First-principles data

At the r2SCAN+rVV10 level, a substrate-free HfO<sub>2</sub> film 8 cation layers thick, cut parallel to the (011) plane of the monoclinic P21/c crystal (double-sided NH<sub>3</sub> adsorption, 1 per side per 37 Å² cell) (remark: not checked against measurements) shows a cation layer 1 effective coordination number (layers numbered from the surface, mean of top and bottom) of 5.8, a cation layer 2 effective coordination number (layers numbered from the surface, mean of top and bottom) of 6.6, a cation layer 3 effective coordination number (layers numbered from the surface, mean of top and bottom) of 6.8 and a cation layer 4 effective coordination number (layers numbered from the surface, mean of top and bottom) of 6.7.
According to rev-vdW-DF2, an adlayer of CHC on Si-terminated NbSi2(10-12) (1.53 nm² cell) (remark: not checked against measurements; the surface itself rearranges; lies above a mixture of thinner and denser layers in rev-vdW-DF2) has an average formation energy per adsorbed species at 9.8 per square nanometre, relative to CH<sub>4</sub> and H<sub>2</sub> in the gas phase of 3.20 eV.